With HSE, we obtain for Pd4AuCuSn4 (space group Pm) (+3.6% uniaxial strain along [010]) a density of states within about 0.2 eV of the Fermi level of 0.263 states/eV per atom and a uniaxial stress, positive in tension of 3.771 GPa.
With GGA-PBEsol, we obtain for TiTaCo3Ni (space group R3m) a formation energy of -0.30 eV/atom.